Calculated properties

At the PBEsol level, Bi substituting for Sb in Hf4SbAs2P in P-6m2 (1 in 4) shows a density of electronic states g(E) within roughly 0.4 eV on either side of the Fermi level of 0.282 states/eV per atom.
At the r2SCAN level, indium on the palladium site (In_Pd) in Pt2Pd4B in Fddd (1/16 substitution) shows a density of electronic states g(E) within roughly 0.4 eV on either side of the Fermi level of 0.684 states/eV per atom.
At the vdW-DF2 level, Ca2ZnGa3Al4 in P-4m2 shows a density of electronic states g(E) within roughly 0.4 eV on either side of the Fermi level of 0.260 states/eV per atom.
At the r2SCAN level, a neutral Au vacancy (4-fold site) in Sr3Mg2Au4Ga2 in P-3m1 (33-atom cell) shows a density of electronic states g(E) within roughly 0.4 eV on either side of the Fermi level of 0.515 states/eV per atom.
At the PBEsol level, arsenic on the selenium site (As_Se) (next to 1 Hf and 2 Ti) in a sheet of Hf2Ti2VSe10 (doped with 5% arsenic) shows a density of electronic states g(E) within roughly 0.4 eV on either side of the Fermi level of 0.367 states/eV per atom.
At the HSE06+D3(BJ) level, TaW4S8Se2 in Cm shows a density of electronic states g(E) within roughly 0.4 eV on either side of the Fermi level of 0.173 states/eV per atom.
According to r2SCAN+SOC, Ba2CuGe3 in Fmmm has a density of electronic states g(E) within roughly 0.4 eV on either side of the Fermi level of 0.300 states/eV per atom.
At the WC level, Hf substituting for Ta in ScTaRuIr in F-43m (1 in 8) shows a density of electronic states g(E) within roughly 0.4 eV on either side of the Fermi level of 0.810 states/eV per atom.
At the vdW-DF2 level, iridium on the ruthenium site (Ir_Ru) in Ru2ZnO6 in P4_2/mnm (1/8 substitution) (remark: doubtful: the average over energy may be far from the value at the Fermi level itself, and can even change the other way) shows a density of electronic states g(E) within roughly 0.4 eV on either side of the Fermi level of 0.592 states/eV per atom.
At the HSE03 level, a neutral Nb vacancy (site 1 of 2) in Nb2WSe2Te4 in P3m1 (36-atom cell) shows a density of electronic states g(E) within roughly 0.4 eV on either side of the Fermi level of 0.377 states/eV per atom.
At the OFR2 level, Sr3RuSb2O6 in P-3m1 shows a density of electronic states g(E) within roughly 0.4 eV on either side of the Fermi level of 0.336 states/eV per atom.
At the r2SCAN level, Ti5Pd in Cmmm shows a density of electronic states g(E) within roughly 0.4 eV on either side of the Fermi level of 1.332 states/eV per atom.
At the r2SCAN level, neutral niobium on the tungsten site (Nb_W) in NbW in P4/nmm (supercell of 32 atoms) shows a density of electronic states g(E) within roughly 0.4 eV on either side of the Fermi level of 0.703 states/eV per atom.
According to HSE12s, titanium on the tungsten site (Ti_W) in Co2WSi2 in I4/mmm (1/5 substitution) (remark: doubtful: the average over energy may be far from the value at the Fermi level itself, and can even change the other way) has a density of electronic states g(E) within roughly 0.4 eV on either side of the Fermi level of 0.259 states/eV per atom.
At the HSE06 level, a neutral Ag vacancy in BaMgAg in P4/nmm (24-atom cell) shows a density of electronic states g(E) within roughly 0.4 eV on either side of the Fermi level of 0.655 states/eV per atom.
At the rMS-RPBEl level, La2CoIr3 in R-3m shows a density of electronic states g(E) within roughly 0.4 eV on either side of the Fermi level of 0.944 states/eV per atom.